DFT results

Within HSE06 on r2SCAN geometries, c-SrTiO3:F (Pm-3m) with F_O on 2.08% of O sites, 1.0×10²¹ cm⁻³ (periodically doped with neutral impurities, r2SCAN cell parameters from before doping, excluding SOC) (remark: not checked against measurements; forms that distort the whole host were lower) is found to have an electron–dopant scattering potential (rms matrix element × cell volume) for states 0.80 Å⁻¹ apart and 0.09 eV from the band edge of 4 eV Å³.

Within DFT-r2SCAN, α-Ga2O3 (R-3c) doped with Mo on 1.56% of the Ga sites (6.5×10²⁰ cm⁻³) (periodically doped with neutral impurities, r2SCAN cell parameters from before doping, excluding SOC) (remark: not checked against measurements) is found to have an electron–dopant scattering potential (rms matrix element × cell volume) for states 0.59 Å⁻¹ apart and 1.04 eV from the band edge of 33 eV Å³.

Within TASK on r2SCAN geometries, Zn2SnO4 (P4122) with a 3.12% Zr fraction on the Zn sublattice (7.7×10²⁰ cm⁻³) (neutral dopant in a periodic supercell, site coordinated by 6 O, undoped r2SCAN lattice parameters, site symmetry 2, without SOC) (remark: not checked against measurements; another form is close in energy, and other methods may prefer it) is found to have an electron–dopant scattering potential (rms matrix element × cell volume) for states 0.63 Å⁻¹ apart and 1.11 eV from the band edge of 67 eV Å³.

tantalum-doped anatase TiO2 (I41/amd), 6.25% Ti-site substitution, 1.8×10²¹ cm⁻³ (periodically doped with neutral impurities, r2SCAN cell parameters from before doping, excluding SOC) was studied in LAK on r2SCAN geometries (remark: not checked against measurements), where its electron–dopant scattering potential (rms matrix element × cell volume) for states 0.66 Å⁻¹ apart and 0.12 eV from the band edge equals 3 eV Å³.

Within HSE06 on r2SCAN geometries, Mn-doped GaN (P63mc, 2.78% of Ga sites substituted, 1.2×10²¹ cm⁻³) (ordered doping, neutral 3m-symmetry centers, lattice parameters constrained to undoped r2SCAN values, excluding spin-orbit coupling) (remark: not checked against measurements) is found to have an electron–dopant scattering potential (rms matrix element × cell volume) for states 0.61 Å⁻¹ apart and 1.21 eV from the band edge of 24 eV Å³.

Within LAK on r2SCAN geometries, germanium-doped anatase TiO2 (I41/amd), 1.56% Ti-site substitution, 4.6×10²⁰ cm⁻³ (periodically doped with neutral impurities, r2SCAN cell parameters from before doping, excluding SOC) (remark: not checked against measurements) is found to have an electron–dopant scattering potential (rms matrix element × cell volume) for states 0.66 Å⁻¹ apart and 0.12 eV from the band edge of 44 eV Å³.

Within LAK on r2SCAN geometries, cubic SrTiO3 (Pm-3m) with La on 3.7% of the Sr sites (6.2×10²⁰ cm⁻³) (periodic array of neutral dopants, at the undoped r2SCAN lattice, no spin-orbit coupling) (remark: not checked against measurements; forms that distort the whole host were lower) is found to have an electron–dopant scattering potential (rms matrix element × cell volume) for states 0.54 Å⁻¹ apart and 0.04 eV from the band edge of 3 eV Å³.

Within LAK on r2SCAN+rVV10 geometries, Cl-doped 2H-WS2 (P63/mmc) with 1.56% of S sites substituted (5.7×10²⁰ cm⁻³) (bulk van der Waals crystal, ordered neutral dopants, lattice fixed at undoped-host r2SCAN+rVV10 values, m (Cs) site, without spin-orbit coupling) (remark: not checked against measurements; another form is close in energy, and other methods may prefer it) is found to have an electron–dopant scattering potential (rms matrix element × cell volume) for states 1.14 Å⁻¹ apart and 0.01 eV from the band edge of 59 eV Å³.

Within DFT-r2SCAN, Ti-doped ZnO (P63mc, 6.25% of Zn sites substituted, 2.6×10²¹ cm⁻³) (q = 0 dopants in a periodic supercell, undoped-host r2SCAN lattice parameters, site symmetry C_s, scalar-relativistic) (remark: not checked against measurements; another form is close in energy, and other methods may prefer it) is found to have an electron–dopant scattering potential (rms matrix element × cell volume) for states 0.60 Å⁻¹ apart and 1.05 eV from the band edge of 20 eV Å³.

c-SrTiO3:Sb (Pm-3m) with Sb_Ti on 6.25% of Ti sites, 1.0×10²¹ cm⁻³ (periodically doped with neutral impurities, r2SCAN cell parameters from before doping, excluding SOC) was studied in DFT-r2SCAN (remark: not checked against measurements; forms that distort the whole host were lower), where its electron–dopant scattering potential (rms matrix element × cell volume) for states 0.80 Å⁻¹ apart and 0.09 eV from the band edge equals 41 eV Å³.

the F-43m BAs host with sulfur incorporated at 1.56% of the arsenic lattice positions (5.7×10²⁰ cm⁻³) (periodically doped with neutral impurities, r2SCAN cell parameters from before doping, excluding SOC) was studied in DFT-r2SCAN (remark: not checked against measurements), where its electron–dopant scattering potential (rms matrix element × cell volume) for states 0.66 Å⁻¹ apart and 0.01 eV from the band edge equals 17 eV Å³.

Within LAK on r2SCAN geometries, the F-43m InAs host with aluminum incorporated at 1.56% of the indium lattice positions (2.8×10²⁰ cm⁻³) (periodic doping, neutral charge state, lattice vectors held at pristine r2SCAN+rVV10 values, SOC off) (remark: not checked against measurements) is found to have an electron–dopant scattering potential (rms matrix element × cell volume) for states 0.45 Å⁻¹ apart and 1.25 eV from the band edge of 30 eV Å³.

InGaZnO4 (R3m) doped with selenium to 7.7×10²⁰ atoms/cm³ (1.56% of the oxygen sites) (separate Ga and Zn layers, neutral dopants (periodic supercell), site neighbored by 1 Ga and 3 Zn, pristine r2SCAN lattice, site symmetry 3m, spin-orbit coupling excluded) was studied in TASK on r2SCAN geometries (remark: not checked against measurements; another form is close in energy, and other methods may prefer it), where its electron–dopant scattering potential (rms matrix element × cell volume) for states 0.60 Å⁻¹ apart and 1.09 eV from the band edge equals 13 eV Å³.

Ia-3 In2O3 with 4.8×10²⁰ Ge atoms/cm³ occupying 1.56% of the In positions (neutral dopant in a periodic supercell, site coordinated by 6 O, undoped r2SCAN lattice parameters, site symmetry -3, without SOC) was studied in DFT-r2SCAN (remark: not checked against measurements; another form is close in energy, and other methods may prefer it), where its electron–dopant scattering potential (rms matrix element × cell volume) for states 0.54 Å⁻¹ apart and 0.99 eV from the band edge equals 39 eV Å³.

Within HSE06 on r2SCAN geometries, beta-Ga2O3 (C2/m) containing 3.2×10²¹ selenium atoms per cubic centimeter in place of 5.56% of its oxygen atoms (neutral-dopant supercell, site adjacent to 3 Ga atoms (1 on tetrahedral sites), cell held at the pristine r2SCAN lattice, spin-orbit coupling omitted) (remark: not checked against measurements) is found to have an electron–dopant scattering potential (rms matrix element × cell volume) for states 0.87 Å⁻¹ apart and 1.74 eV from the band edge of 14 eV Å³.

Within TASK on r2SCAN geometries, Si3Ge (P-4m2) with O on 6.25% of the Ge sites (7.5×10²⁰ cm⁻³) (ordered alloy, periodic array of neutral dopants, at the undoped r2SCAN lattice, site symmetry mm2, no spin-orbit coupling) (remark: not checked against measurements) is found to have an electron–dopant scattering potential (rms matrix element × cell volume) for states 0.57 Å⁻¹ apart and 0.21 eV from the band edge of 2 eV Å³.

Within HSE06 on r2SCAN geometries, S-doped BAs (F-43m, 6.25% of As sites substituted, 2.3×10²¹ cm⁻³) (periodically doped with neutral impurities, r2SCAN cell parameters from before doping, excluding SOC) (remark: not checked against measurements) is found to have an electron–dopant scattering potential (rms matrix element × cell volume) for states 1.31 Å⁻¹ apart and 0.22 eV from the band edge of 21 eV Å³.

Within LAK on r2SCAN geometries, the F-43m InP host with yttrium incorporated at 1.56% of the indium lattice positions (3.1×10²⁰ cm⁻³) (periodic doping, neutral charge state, lattice vectors held at pristine r2SCAN+rVV10 values, SOC off) (remark: not checked against measurements) is found to have an electron–dopant scattering potential (rms matrix element × cell volume) for states 0.93 Å⁻¹ apart and 0.88 eV from the band edge of 75 eV Å³.

Within TASK on r2SCAN geometries, substitutionally Mo-doped Zn2SnO4 (P4122) (6.25% of Zn sites, 1.5×10²¹ cm⁻³) (neutral impurity under periodic boundary conditions, site surrounded by 6 O, cell held at the undoped r2SCAN lattice, without spin-orbit coupling) (remark: not checked against measurements) is found to have an electron–dopant scattering potential (rms matrix element × cell volume) for states 0.81 Å⁻¹ apart and 1.69 eV from the band edge of 13 eV Å³.

Within DFT-r2SCAN, Ia-3 In2O3 with 4.8×10²⁰ Se atoms/cm³ occupying 1.04% of the O positions (periodically doped with neutral impurities, r2SCAN cell parameters from before doping, excluding SOC) (remark: not checked against measurements) is found to have an electron–dopant scattering potential (rms matrix element × cell volume) for states 0.54 Å⁻¹ apart and 0.99 eV from the band edge of 10 eV Å³.

Zn2SnO4 (P4122) with a 3.12% Ga fraction on the Zn sublattice (7.7×10²⁰ cm⁻³) (neutral dopant in a periodic supercell, site coordinated by 6 O, undoped r2SCAN lattice parameters, site symmetry 2, without SOC) was studied in TASK on r2SCAN geometries (remark: not checked against measurements; another form is close in energy, and other methods may prefer it), where its electron–dopant scattering potential (rms matrix element × cell volume) for states 0.63 Å⁻¹ apart and 1.11 eV from the band edge equals 54 eV Å³.

the F-43m AlAs host with selenium incorporated at 1.56% of the arsenic lattice positions (3.4×10²⁰ cm⁻³) (periodically doped with neutral impurities, r2SCAN cell parameters from before doping, excluding SOC) was studied in HSE06 on r2SCAN geometries (remark: not checked against measurements), where its electron–dopant scattering potential (rms matrix element × cell volume) for states 1.11 Å⁻¹ apart and 0.00 eV from the band edge equals 82 eV Å³.

AlAs (F-43m) with Se on 3.12% of the As sites (6.8×10²⁰ cm⁻³) (periodic array of neutral dopants, at the undoped r2SCAN lattice, no spin-orbit coupling) was studied in HSE06 on r2SCAN geometries (remark: not checked against measurements), where its electron–dopant scattering potential (rms matrix element × cell volume) for states 1.11 Å⁻¹ apart and 0.00 eV from the band edge equals 73 eV Å³.

Within DFT-r2SCAN, ZnO (P63mc) with H on 1.39% of the O sites (5.9×10²⁰ cm⁻³) (periodic array of neutral dopants, at the undoped r2SCAN lattice, no spin-orbit coupling) (remark: not checked against measurements) is found to have an electron–dopant scattering potential (rms matrix element × cell volume) for states 0.40 Å⁻¹ apart and 0.54 eV from the band edge of 130 eV Å³.